DFT results

According to r²SCAN+rVV10, the band of the As-H stretch of AsH2 bonded to Si (the lower in wavenumber of 2 such; one mode per cell) at the reacting site after the step AsH3(g) → AsH2* + H* (at neighbouring atoms of two dimers in one row (bare Si and bare Ge)) on clean Si(001)-(2×1) surface (2.4 nm² cell) (remark: not checked against measurements; this method's intensities are noisy on Si and Ge, and weak ones by twofold or more; the product may have lower forms) has an infrared band strength per cell for out-of-plane polarisation of 0.8 km/mol.

According to rev-vdW-DF2, the band of the N-H stretch of weakly hydrogen-bonded NH bonded to two Si (one mode per cell) at the reacting site after the step N-H* + SiH3(NiPr2) → N-SiH3* + HNiPr2 on (0001) surface of β-Si3N4 bearing 6.0 NH2 and 6.0 NH per square nanometer (1.5 nm² cell) (remark: the product may have lower forms) has an average bond length for the stretching mode of 1.028 Å.

According to HSE06, a Si atom (bonded to 3 O at 1.60 to 1.65 Å and 1 Si at 2.37 Å; bonded to the added O; 0.6 Å into the Si from the interface) at a regular Si-Si bond with added H and OH (charge 0; 0.6 Å into the Si from the interface) in a stack of SiO2 on Si(001) (model 2) (remark: one small model of the interface) has a q_IAO(Si) in the ground state of 1.45 e.

At the HSE06 ΔSCF on r²SCAN geometries level, an In atom (neighbours O at 2.06, 2.15, 2.18, 2.20 and 2.23 Å; nearest metal Zn at 2.95 Å; 3.83 Å from the defect) at interstitial H (charge +1; as a hydroxyl; nearest metals Zn at 2.3 Å, In at 2.6 Å, In at 2.7 Å, In at 2.8 Å and In at 2.9 Å) in amorphous InGaZnO_x (In/Ga/Zn molar ratio 5/1/3) (remark: not checked against measurements; a learned potential made the glass; without the cell's charged background, about 0.2 eV higher per unit of positive charge) shows a ΔBE(In 3d) relative to the In mean in the defect-free film of -0.15 eV.

At the rev-vdW-DF2//r²SCAN+rVV10 level, the reaction HCl(g) → Cl(surface) + 1/2 H2(g) on initially clean Ag(100) after adsorption of 9.0 Cl atoms per nm² (1.33 nm² cell) (remark: r2SCAN+rVV10 missed its lab check; a rebuilt layer, which a real surface needn't reach) shows an average reaction energy from zero to this coverage of -0.59 eV.

At the r²SCAN+rVV10 level, a C atom (in a molecule with no bond to the surface; bonded to H and 2 C) of intact adsorbed hexafluoroacetylacetone (enol) on amorphous SiO2 surface with OH at an areal density of 4.1 nm⁻² (coverage 0.69 per nm²) (remark: one small patch, and a learned potential made the glass; the surface is metastable, as it has a lower form) shows an interatomic distance between bonded C and H atoms of 1.08 Å, a lower end of the C–C bond-length range of 1.37 Å, a d_max(C–C) of 1.41 Å and a height above the topmost non-hydrogen atom of the adsorbate-free surface of 0.8 Å.

At the PBEsol level, randomly placed S atoms on Al sites in ruthenium aluminide in #221 (2.8 per 100 lattice sites, or 6% of the Al sites) shows a DOS at EF of 0.73 states/(eV atom).

At the r²SCAN-D4//ωB97X-D3(BJ) level, the gas-phase ion-pair formation e⁻ + Zr(NH2) → Zr⁺ + NH2⁻ + e⁻ (remark: not checked against measurements; a ground state's spin is unsure; an atom's spin-orbit lowering may be too small) shows a 0 K thermochemical limit for the reaction of 9.77 eV.

At the optB88-vdW//rev-vdW-DF2 level, CH3Cl/TiSi(210) (Si termination, lattice parameters b < c < a) (remark: the same calculation in rev-vdW-DF2 missed its lab check on binding energies) shows a harmonic Gibbs free energy of adsorption at 10 Pa and 200 °C of 0.35 eV, a harmonic Gibbs free energy of adsorption at 10 Pa and 300 °C of 0.57 eV and a harmonic Gibbs free energy of adsorption at 10 Pa and 400 °C of 0.79 eV.

At the HSE06 level, a Cl atom occupying an O lattice site paired with a missing Al atom in α-alumina in #167 (charge -1, spin 1/2, about C1 symmetry, nucleus: Al with 6 O at 1.85 to 1.97 Å, 3.01 Å from the atom with the most spin) shows a ²⁷Al nuclear quadrupole coupling constant (NQCC) of 1.61 MHz, an electric field gradient asymmetry parameter of 0.27, a net spin within the atom's Voronoi cell of -0.001 electrons and a spin-up minus spin-down p occupation in the atom's PAW sphere of -0.001 electrons.

At the r²SCAN+rVV10 level, the reaction Si-Si + H2O → Si-OH + H-Si of one molecule with one Si-Si bond in a-SiC:H (42 at.% H, Si40C44H60) (at one 2.31 Å bond picked as typical, with the attacked Si bonded to 1 H, 2 C and 1 Si, and the leaving Si to 2 C and 2 Si at angles of 103°, 113° and 114° to the bond) (remark: the glass is a bond-switching model; other bonds change too) shows a ΔE_ZPE at the TS (vs. free gas + empty glass) of -0.05 eV.

According to HSE06, a Si atom occupying an Al lattice site in ordered Sc0.125Al0.875N in #8 (an ordered alloy, on the 4b site with 4 N neighbours at a mean 1.89 Å) has a minimum Si–N interatomic distance in charge state 0 of 1.77 Å, an off-center displacement of Si (charge state 0) of 0.15 Å, a minimum Si–N interatomic distance in charge state -1 of 1.84 Å and an off-center displacement of Si (charge state -1) of 0.40 Å.

At the DD-r²SCAN level, a missing O atom paired with a missing O atom in monoclinic hafnium oxide (in its lowest form at each charge) (remark: its two charges lie on unlike sites or axes; not checked against measurements) shows a (+1/0) donor level above the valence band of 4.69 eV, a d(ET − EV)/dp, +1/0 level of 7 meV/GPa and a d(EC − ET)/dp, +1/0 level of 1 meV/GPa.

At the PBE0-D3(BJ)/SMD//B3LYP-D4 with 12 explicit outer waters level, the aqueous-phase ligand exchange [Ni(H2O)6]²⁺ + C6H4N3⁻ → [Ni(C6H4N3)(H2O)5]⁺ + H2O (ligand, in any protonation state: benzotriazole) (remark: the same calculation in ωB97M-V/SMD missed its lab check; the method's mean absolute error on like measurements is 2.2 log units) shows a log stability constant (log₁₀ K) at 25 °C of 8.1.

According to HSE06 on r²SCAN geometries, a Ga atom (neighbours O at 1.80, 1.84 and 1.93 Å; H at 1.60 Å; nearest metal Zn at 2.95 Å; 1.6 Å from the defect) at interstitial H (charge -1; as H on metal; nearest metals Ga at 1.6 Å, Zn at 1.9 Å, Zn at 2.6 Å, Ga at 2.7 Å and Ga at 3.1 Å) in amorphous InGaZnO_x (In/Ga/Zn molar ratio 1/3/6) (remark: such values missed their lab check; a learned potential made the glass; usually not the lowest form at this charge) has a quadrupole interaction constant C_Q of the ⁷¹Ga nucleus of -22.7 MHz and a quadrupolar asymmetry parameter ηQ of 0.63.

According to PBE0-D3(BJ), gaseous ZnH(NiPr2) has an interatomic distance between the central zinc atom and the hydrogen atom of the ligand of 1.506 Å, an interatomic distance between the central zinc atom and the nitrogen atom of the ligand of 1.816 Å, a q(Zn) of the central atom, IAO of 1.17 e and a q(Zn) of the central atom from Bader analysis of 0.87 e.

At the PBEsol level, atomic Ti adsorbed on the Si-terminated (111) surface of TiSi2 (Strukturbericht C54) (ideal cut, with a the shortest axis and c the longest) (remark: the same calculation in r2SCAN missed its lab check on pure metals' adatoms; a lower path may exist; uses lower magnetic states in which it wasn't relaxed; another, rearranged cut of this plane is lower; the path runs obliquely to this direction) shows a migration energy Em for motion along [-110] of 1.68 eV, an E_f + Em, diffusion ∥ [-110], stoichiometric, 300 °C of 3.02 eV, a migration barrier perpendicular to [-110] of 1.68 eV and an Ea of diffusion ⊥ [-110], formation energy included, stoichiometric crystal at 300 °C of 3.02 eV.

According to HSE06 on r²SCAN geometries, an In atom (bonded to 5 O at 2.04 to 2.34 Å) in In-Zn-O in the amorphous phase (In:Zn at. ratio 1:1) (defect-free, quenched sample 3) (remark: such values missed their lab check, which had only other elements; a learned potential made the glass) has a ¹¹⁵In quadrupole coupling C_Q (eQV_zz/h) of -303 MHz.

According to optB88-vdW//rev-vdW-DF2, the surface reaction Mo(cyclo[CCHCHCHCHCH])(C6H6)_ads → Mo(C6H6)_ads + cyclo[CCHCHCHCHCH]_ads on Mo(110) (remark: the same calculation in rev-vdW-DF2 missed its lab check; the barrier may be too low, as DFT didn't follow the whole path; the barrier may be far too high, as the path may not begin at the reactant's lowest pose) has an activation barrier relative to the adsorbed reactant of 0.84 eV.

According to DD-PBE0 on HSE06 geometries, a C interstitial paired with an interstitial H atom in diamond (carbon) (charge 0, spin 1/2, about Cs symmetry, nucleus: C with 4 C at 1.41 to 1.58 Å, 1.41 Å from the atom with the most spin) has an isotropic ¹³C hyperfine coupling constant of -24.2 MHz, a ¹³C anisotropic hyperfine parameter b (A∥ = a + 2b) of -1.46 MHz and a net spin within the atom's Voronoi cell of 0.000 electrons.

At the harmonic transition-state theory on r²SCAN+rVV10//rev-vdW-DF2 level, the reaction AlH(acac)* → Al(acac)* + H* on Cu(111) (acac: acetylacetonate) (remark: the same calculation in rev-vdW-DF2 missed its lab check on barriers) shows a log10 of the rate constant of the forward reaction in s⁻¹ at 200 °C of 10.8, a log10 of the rate constant of the forward reaction in s⁻¹ at 300 °C of 11.2, a log10 of the rate constant of the forward reaction in s⁻¹ at 400 °C of 11.5 and a log10 of the reverse rate coefficient in s⁻¹ per surface site at 300 °C, for unit coverages of the reacting species of 10.7.

According to HSE06 on r²SCAN+rVV10 geometries, Ca-Ge codoped zincblende GaN with 8.33% and 8.33% of the cations replaced, respectively (stress-free, one quasi-random Ga40Ca4Ge4N48 cell) (remark: this method missed its lab check) has a theoretical band gap (counting any defect levels) of 2.48 eV.

According to r²SCAN+rVV10//rev-vdW-DF2, CH3O adsorbed on Rh(111) already carrying 9.9 CO adsorbates per square nanometre (1.01 nm² cell) (remark: the same calculation in rev-vdW-DF2 missed its lab check on clean surfaces; the slab's lower magnetic state isn't used) has a formation energy E_f with respect to gaseous CH4, H2O and H2 of 1.06 eV and a change in adsorption energy relative to the clean surface (positive = weaker binding) of 0.27 eV.

According to B2GP-PLYP-D3(BJ)//ωB97X-D3(BJ), the gas-phase DEA reaction SiClBr + e⁻ → SiCl⁻ + Br (remark: not checked against measurements) has a 0 K thermochemical limit for the reaction of 2.53 eV.